With HSE06 + spin-orbit coupling, we obtain for In0.625Ga0.375As0.6875P0.3125/AlAs on In0.05Ga0.95As(001) a conduction-band edge of the second layer above that of the first layer of 0.467 eV, a valence-band edge of the first layer above that of the second layer of 0.607 eV, a computed Eg(first layer) of 0.907 eV and a computed Eg(second layer) of 1.98 eV.
With r2SCAN+rVV10, we obtain for R3m NiS(11-20) on top of Fm-3m Li2Te(111) a shortest interfacial contact distance of 2.43 Å and an interface dipole potential of 1.04 eV.
Calculations on ZrNCl on GaS with r2SCAN+rVV10 with HSE06 band edges (remark: this method failed a lab check: barrier for holes) yield a valence-band edge of the bottom layer above that of the top layer of 0.605 eV.
With r2SCAN+rVV10 with HSE06 band edges, we obtain for P4/nmm SrTiN2(001) contacted by Pm-3m NdCd(100) (remark: this method failed a lab check: a barrier's change between two metals on one substrate; 4f levels left out) an n-type SBH of -0.172 eV and a p-type SBH of 2.09 eV.
With r2SCAN+rVV10, we obtain for Fm-3m TiN(100) on top of Fm-3m RbBr(100) (remark: this method failed a lab check: work of separation) a work of interfacial separation of 0.339 J m-2.
With r2SCAN+rVV10 with HSE06 band edges, we obtain for Fm-3m NdSb(100) on Fm-3m KCl(100) (remark: this method failed a lab check: a barrier's change between two metals on one substrate; 4f levels left out) an n-type SBH of 1.48 eV and a p-type SBH of 5.11 eV.
With r²SCAN, we obtain for ordered In0.5Al0.5N [Pna2_1, orthorhombic] a shear modulus of 90 GPa and a Young's modulus (Y) of 230 GPa.
Calculations on the Ti(0001)–Hf-ended orthorhombic perovskite-structured SrHfO3(010) interface with r2SCAN+rVV10 (remark: this method failed a lab check: a work of adhesion's change between two substrates) yield a work of separation (WoS) of 2.30 J m-2, a work of adhesion (limited to the metal's work of cohesion) of 2.30 J m-2 and a contact angle θ of 92.5 °.
With HSE06 + spin-orbit coupling, we obtain for a Ga0.75Al0.25N/Ga0.1875Al0.8125N heterostructure, strained to Al0.625Ga0.375N (10−10) a conduction-band edge of the second layer above that of the first layer of 0.634 eV, a computed Eg(first layer) of 3.89 eV and a computed Eg(second layer) of 5.03 eV.
With r2SCAN+rVV10 with HSE06 band edges, we obtain for Pnnm PtO2(110) contacted by P-6m2 WC(10-10) (remark: this method failed a lab check: a barrier's change between two metals on one substrate) an n-type SBH of 1.07 eV and a p-type SBH of 1.05 eV.
Calculations on Fm-3m CaS(100) contacted by Fm-3m VN(100), lattice match 2 with r2SCAN+rVV10 with HSE06 band edges (remark: this method failed a lab check: a barrier's change between two metals on one substrate) yield an n-type SBH of 1.21 eV and a p-type SBH of 2.18 eV.
With r2SCAN+rVV10, we obtain for Pmc2_1 InGaN2(100) [wurtzite (11-20)] on top of P4_2/nmc HfO2(001) a work of interfacial separation of 1.67 J m-2, a shortest interfacial contact distance of 1.86 Å and an interface dipole potential of -0.260 eV.
Calculations on La5Si3 on Si(001) with r²SCAN yield an interface energy E_int of 0.137 J m-2.
Calculations on Pm-3m BaZrO3(100) contacted by Fm-3m VN(100) with r2SCAN+rVV10 with HSE06 band edges (remark: this method failed a lab check: a barrier's change between two metals on one substrate) yield an n-type SBH of 0.943 eV and a p-type SBH of 3.74 eV.
With r2SCAN+rVV10, we obtain for P4/mmm NbRu(101) on top of I4/mcm CsN3(112) (remark: this method failed a lab check: work of separation) a work of interfacial separation of 2.02 J m-2.
With r²SCAN, we obtain for NbP (niobium phosphide) [P-6m2, hexagonal] (partner: Cu(111)) a r2SCAN work of adhesion to Cu(111) of 2.60 J m-2 and a wetting ratio Wad/2γ with Cu(111) (r²SCAN) of 0.83.
Calculations on PtSTe/WSSe bilayer with r2SCAN+rVV10 yield a binding energy between the layers of 16.0 meV/Å^2, a vdW gap width of 3.74 Å and an interface dipole energy of -0.00913 eV.
Calculations on WSeTe/PtSSe bilayer with r2SCAN+rVV10 yield a binding energy between the layers of 16.1 meV/Å^2, a vdW gap width of 3.70 Å and an interface dipole energy of -0.153 eV.
Calculations on P63/mmc Mg(0001) on Cmcm TaB(010) with r2SCAN+rVV10 yield a work of interfacial separation of 3.13 J m-2, a shortest interfacial contact distance of 2.76 Å and a Φ(film) − Φ(substrate) of -0.490 eV.
With r2SCAN+rVV10, we obtain for Pm-3m MgAg(100) on top of I4_1/amd ZrSiO4(110) (remark: this method failed a lab check: work of separation) a work of interfacial separation of 1.02 J m-2.
Calculations on a F-43m AlAs(111)A/P6_3/mmc InSe(0001) stack with r2SCAN+rVV10 with HSE06 band edges yield a valence-band edge of the film above that of the substrate of 1.10 eV and a conduction-band edge of the film above that of the substrate of 1.95 eV.
Calculations on Sc2Ti2Cu2O [I4/mmm] with r²SCAN yield a net magnetic moment μ of 0.00 Bohr magnetons per atom.
With r²SCAN, we obtain for Sc3B4O [R-3m] a mass density of 3.93 g/cm3, a formation energy with respect to competing phases of 1 meV atom⁻¹, a cohesive energy Ec of 6.47 eV atom⁻¹ and a DOS at the Fermi level of 0.24 per eV per atom.
With HSE06 + spin-orbit coupling, we obtain for an In0.125Ga0.875As0.1875Sb0.8125/In0.25Al0.1875Ga0.5625As0.125Sb0.875 heterostructure, strained to GaSb (001) a conduction-band edge of the second layer above that of the first layer of 0.266 eV, a valence-band edge of the first layer above that of the second layer of 0.0277 eV, a computed Eg(first layer) of 0.355 eV and a computed Eg(second layer) of 0.649 eV.
Calculations on a P-3m1 CaI2(0001)/R-3m Bi2Te3(0001) stack with r2SCAN+rVV10 with HSE06 band edges yield a valence-band edge of the film above that of the substrate of -1.50 eV and a conduction-band edge of the film above that of the substrate of 2.52 eV.
Calculations on Fm-3m Pt(111) on top of P6_3/mmc GaS(0001), lattice match 2 with r2SCAN+rVV10 yield a shortest interfacial contact distance of 2.29 Å and an interface dipole potential of 1.28 eV.
Calculations on a CdTe/CdTe0.625S0.375 heterostructure, strained to CdTe (110) with HSE06 + spin-orbit coupling yield a conduction-band edge of the second layer above that of the first layer of -0.519 eV, a valence-band edge of the first layer above that of the second layer of 0.0733 eV, a computed Eg(first layer) of 1.27 eV and a computed Eg(second layer) of 0.821 eV.
With r2SCAN+rVV10 with HSE06 band edges, we obtain for HfNCl/SnS2 bilayer (remark: this method failed a lab check: barrier for holes) a valence-band edge of the bottom layer above that of the top layer of 0.0885 eV.
With r2SCAN+rVV10, we obtain for Im-3m Fe(110) on top of Pna2_1 ZnSiN2(010) (remark: this method failed a lab check: work of separation) a work of interfacial separation of 2.80 J m-2.
With r2SCAN+rVV10, we obtain for P6_3/mmc Co(0001) on top of P4/nmm PbClF(001), lattice match 2 a shortest interfacial contact distance of 2.37 Å and an interface dipole potential of 0.581 eV.
Calculations on Al2MgTe4 [Fd-3m, cubic] with HSE06 with spin-orbit coupling where it matters, at 300 K yield a HSE06 electron DOS mass of 0.30 m₀.
With r2SCAN+rVV10 with HSE06 band edges, we obtain for an I4/mmm Ba4As2O(101)/Ibam Ba2ZnAs2(010) stack a valence-band edge of the film above that of the substrate of -0.192 eV and a conduction-band edge of the film above that of the substrate of -0.176 eV.